r2SCAN run on ScTiN2 (R-3m), (10-14) surface finished: surface energy = 1.41 J/m2
r2SCAN run on (121)-oriented Ta₇Re₄B₄ surface (Immm) finished: surface energy = 3.39 J/m2